* gas-phase reaction Sc(MeCp)3 → Sc(MeCp)2 + MeCp: a collision-limit estimate on r²SCAN-D4//PBE0-D3(BJ) (remark: not checked against measurements) log10 of an upper bound on the high-pressure rate constant in s⁻¹ (200 °C) -9.7, log10 of an upper bound on the high-pressure rate constant in s⁻¹ (300 °C) -4.3, log10 of an upper bound on the high-pressure rate constant in s⁻¹ (400 °C) -0.5
* am-Al₂O₃ with a surface OH concentration of 7.2 per nm², C atom (bonded to 3 H and N; one of 4 alike) of intact adsorbed SiH2(NMe2)2, adsorbed at an areal density of 0.90/nm²: r²SCAN on r²SCAN+rVV10 geometries (remark: one small patch, and a learned potential made the glass; the surface is metastable, as it has a lower form) Bader charge of C (ground state) 0.20 e, Bader charge of C (with the core hole, counting its charge) -0.80 e, adsorbate's gain of Bader electrons with the core hole (which overstates the charge transfer) 0.10, range of the initial-state C 1s shifts over the like atoms (highest less lowest) 0.23 eV
* In-Zn-O in the amorphous phase (In:Zn at. ratio 1:3), Zn atom (bonded to 4 O; 3.08 Å from the defect) at an O vacancy holding one H (charge +1; as H on metal; the missing O was bonded to 3 In and 1 Zn; nearest metals Zn at 2.0 Å, In at 2.1 Å, In at 2.2 Å, In at 2.7 Å and Zn at 2.8 Å): r²SCAN (remark: not checked against measurements; a learned potential made the glass; without the cell's charged background, about 0.2 eV higher per unit of positive charge; with the core hole its sign may differ) initial-state Zn 1s binding-energy shift (relative to its element's mean in the defect-free film) 0.00 eV, initial-state Zn 1s binding-energy shift (relative to the same atom without the defect) 0.04 eV
* ordered Ge₀.₂₅Si₀.₇₅ (space group No. 115), Li_{Ge} defect, alloy with an ordered atomic arrangement: r²SCAN (remark: this charge state isn't settled; may be far off, from a poor partition) Bader charge of the Li atom (defect charge 0) 0.83 e, Bader charge of the Li atom (defect charge -1) 0.82 e
* (110)-oriented Si with an otherwise H-saturated surface, reaction SiH2CH3* + H* → SiH2* + CH4(g) (elimination from an adsorbed fragment; the group's CH3 leaves with the other site's H) at two bonded surface atoms (Ge-SiH2CH3 and Ge-H), simulation box cross-sectional area: 1.25 nm2: HSE06-D3(BJ)//r²SCAN+rVV10 with a CCSD(T) cluster correction (remark: not checked against measurements; the path's product lies well above the lowest) reaction energy (to the separated products) 2.10 eV, reaction energy (to the adsorbed products, before desorption) 1.96 eV, desorption energy of the gaseous product 0.14 eV
* baddeleyite-type HfO₂, Nᵢ defect, total magnetic moment 0 μB for q = +1 and 1 μB for q = 0, metastable configuration at q = 0: HISS (remark: depends on the cell's size; such values missed their lab check) vertical photoionization energy (electron release from charge 0) 1.35 eV
* ZrPd₂ (space group No. 139), cell and coordinates from the r²SCAN meta-GGA: r²SCAN + Boltzmann transport with a constant relaxation time (remark: this method missed its lab check on Hall coefficients for a constant mean free path; the lattice has imaginary phonons at 295 K in one or more functionals; the mean Hall coefficient's sign depends on the scattering that is assumed; so anisotropic that a polycrystal's value can lie far from the mean) ordinary weak-field Hall coefficient at 295 K (negative if electron-like) (field along a) -4.59 ×10⁻¹⁰ m³/C, ordinary weak-field Hall coefficient at 295 K (negative if electron-like) (field along c) 0.613 ×10⁻¹⁰ m³/C, ordinary weak-field Hall coefficient at 295 K (negative if electron-like) (averaged over directions) -2.86 ×10⁻¹⁰ m³/C
* TaN (space group P-6m2), WC-type structure, in shear on (10-10) along [-12-10], other stresses relaxed: r²SCAN distance between the Ta-N neighbours that the load stretches most (at 0% shear strain) 2.226 Å, distance between the Ta-N neighbours that the load stretches most (at 1.4% shear strain) 2.233 Å, distance between the Ta-N neighbours that the load stretches most (at 3.5% shear strain) 2.243 Å, distance between the Ta-N neighbours that the load stretches most (at 7% shear strain) 2.261 Å, distance between the Ta-N neighbours that the load stretches most (at 10.5% shear strain) 2.278 Å, distance between the Ta-N neighbours that the load stretches most (at 14% shear strain) 2.295 Å
* diamond-cubic Ge (space group Fd-3m), Ag on Ge's site, net spin 1 μB at charge 0 and 2 μB at charge -1: HISS (remark: the spin is unsure; such barriers missed their lab check, and real ones can be far lower) Marcus capture barrier (electron capture at charge 0) 1.35 eV, Marcus capture barrier (hole capture at charge -1) 0.21 eV
* F_O in amorphous In-Ga oxide (In:Ga = 1:1), charge -1, as a fluoride ion, with two electrons trapped near it, with F bonded to Ga at 1.92 Å, In at 2.37 Å, In at 2.41 Å: r²SCAN (remark: a learned potential made the glass; in a larger cell the conduction band may take its electrons) highest harmonic wavenumber of the defect's atoms, with the host held 404 cm-1, Bader charge of that F -0.81 e
* the aqueous cleavage of the Si-N bond of Si(OH)3-N(SiH3)2 (a cluster model of silicon nitride) by HF with H3O⁺, 3 further explicit waters, etchant at 1 mol/L, its parts already together, associative path: LC-ωPBE-D3(BJ)/SMD//B3LYP-D4 (remark: this method missed its lab check; the change with temperature is unreliable; ωB97M-V's Si-N barriers are far below those from measured etch rates) log10 of the Eyring rate per bond in s⁻¹ (80 °C, 1 mol/L of preassociated etchant) 2.8
* reaction Rh(C2H4)2(acac)* + H* → Rh(C2H4)2* + Hacac* on Rh(211), Hacac: acetylacetone (enol), acac: acetylacetonate: harmonic transition-state theory on RPBE//rev-vdW-DF2 (remark: a pose with a barely broken bond is lower; only an estimate, as no saddle converged) log10 of the backward rate constant in s⁻¹ (300 °C, per site at unit coverages) -9.1
* TiN(111) fully covered by F atoms sitting where the next N layer would be, reaction Mo(CO)6 → Mo(CO)5* + CO, 0.93 nm² of surface per supercell: optB88-vdW//r²SCAN+rVV10 (remark: r2SCAN+rVV10 missed its lab check on barriers; the saddle may be that of another motion) activation barrier (from the adsorbed state) 1.52 eV, transition-state energy (relative to the separated reactants) 1.01 eV
* TaC (space group No. 225), vacancy-mediated ruthenium diffusion, replacing tantalum, with a tantalum-site vacancy as its partner: optB86b-vdW on r²SCAN geometries (remark: not checked against measurements) solute-vacancy binding energy (positive if they attract) 0.23 eV
* model 3 of the polar SiO₂/4H-SiC interfaces, C atom (bonded to 4 Si at 1.80 to 1.88 Å; 2.6 Å from the defect's centre; 1.5 Å into the 4H-SiC from the interface at the Si face (0001) of 4H-SiC) at a C dangling bond (backed by three Si, a C adatom on the hollow site) (charge -1; 0.4 Å into the amorphous SiO2 from the interface at the Si face (0001) of 4H-SiC) in a stack: PBEsol ΔSCF on HSE06 geometries (remark: atoms' shifts narrowly missed their lab check; one small model of the interface) core-level C 1s binding-energy shift (relative to the same atom without the defect) -0.66 eV, initial-state part of the C 1s shift (relative to the same atom without the defect) -0.61 eV, final-state (screening) part of the C 1s shift (relative to the same atom without the defect) -0.05 eV
* monolayer α-In₂Se₃ (tetrahedral side up) atop monolayer α-In₂Se₃ (tetrahedral side down) in the AbBcA BaCcB arrangement, in-plane lattice strained -2% along both axes, site letters run upward, cations lowercase and anions uppercase: rev-vdW-DF2 with spin-orbit coupling (remark: not checked against measurements; a layer's own planes slip at some shifts, so it may keep its form only by symmetry) mean electrostatic potential at the upper layer's atoms minus the lower's 28.6 mV